Computed values

According to PBE, the (1 1 0) face of xenotime-type ScAsO₄ (slab thickness = 7.2 Å) has a surface formation energy of 0.69 J m-2.
According to PBE, the (0 0 1) face of Al₂Ga₂SiO₈ (space group C2/m, #12) (slab thickness = 7.5 Å) has an E_vac − E_VBM of 6.62 eV.
According to PBEsol, the (11-20) surface of In2AlNP2 (space group P3m1) (7.7 Å film) has an E_vac − E_VBM of 5.38 eV.
At the r²SCAN+D3(BJ)-ATM level, the (1 1 0) face of intermetallic CuZr₂ (space group C2/m, #12) (slab thickness = 12.0 Å) shows a workfunction of 3.35 eV.
At the PBE level, a neutral missing oxygen atom (VO) (3-fold site) in Cu₂CdSnO₄ (copper cadmium tin oxide) (space group P312, #149) (24-atom simulation cell, with respect to the elemental phases) (remark: doubtful: it includes the strain energy of another functional's geometry) shows an E_form of 2.97 eV.
At the HSE06 level, a (100) film of AgThPO (thickness ≈ 8 Å, indices referred to the ordered cell, Sn substituted for the outermost Th) (remark: doubtful: this k-mesh is coarse for a metal) shows a workfunction of 5.11 eV.
At the RPBE+D3 level, the (1 1 0) face of cubic KBH₄ (space group F4̄3m, #216) (slab thickness = 11.9 Å) shows a surface formation energy of 0.28 J m-2.
At the PBE+D3(BJ) level, a silicon-on-phosphorus substitution (SiP) (site 1 of 2) in SnP₂O₆ (space group R3, #146) (x_Si = 25%) shows an a-axis length of 5.134 angstrom, a lattice parameter c of 16.45 angstrom, a mean distance between the dopant and its 3 nearest neighbours of 1.608 angstrom and a volume change per atom of -1.270 %.
According to HSE06@PBE, a sheet of ZnCl₂ (zinc chloride) (space group R3̄m, #166) (4 ML) has an E_vac − E_CBM of 3.09 eV.
At the r2SCAN level, ordered Sn₀.₅Si₂.₅C (space group Cm, #8) shows a density of states within about 0.4 eV of the Fermi energy of 0.230 states/eV per atom and a maximum phonon frequency at Γ (simulation cell) of 830.4 cm-1.
At the PW91 level, the (1 0 0) face of ordered PdGe₀.₅Si₀.₅ (space group P2₁, #4) (slab thickness = 9.9 Å) shows a calculated band gap of 0.00 eV.
According to LDA, the (0 1 0) face of intermetallic MnPd₄Zn (space group P2₁/m, #11) (slab thickness = 4.1 Å) (remark: not the ground state) has a magnetization M of 0.81 μB/atom.
At the r²SCAN+D3(BJ) level, a neutral Te vacancy (next to 2 Bi and 1 Sb) in a sheet of BiSbSeTe2 (20-atom cell) (remark: doubtful) shows an E_vac − E_CBM of 4.14 eV.
At the LDA level, the (0 1 0) face of sinoite (Si₂N₂O) (slab thickness = 11.1 Å) (remark: doubtful: it includes the strain energy of another functional's geometry) shows a surface formation energy of 2.44 J m-2.
At the BLYP+D3(BJ) level, ordered ZnSe₀.₈Te₀.₂ (space group I4̄m2, #119) shows a V/N of 24.2 Å^3/atom.
At the PBE+D3(BJ) level, ordered W₀.₅Mo₀.₅SSe (space group P3m1, #156) shows an a-axis length of 3.212 angstrom and a lattice parameter c of 24.88 angstrom.